Computed values

Calculations on a neutral Mo vacancy in TaMo2CN2 (P-6m2) (24-atom cell) with HSE06 yield an average DOS within approximately ±0.4 eV of the Fermi level of 0.183 states/eV per atom.